Q: What does r2SCAN+rVV10 give for GaAsO₄ in P4̄2₁m?
A: The magnetic moment per atom is 0.00 μB per atom.

Q: What does DFT-r2SCAN give for Cu₄NaAs₂ in P3̄m1?
A: The magnetic moment per atom is 0.00 μB per atom.